Calculated properties

WC gives the (010) surface plane of Rb₂PdO₂ (Cmc2₁) (22.3 Å thick film) (remark: doubtful: it includes the strain energy of another functional's geometry) a surface formation energy of 0.65 J/m^2.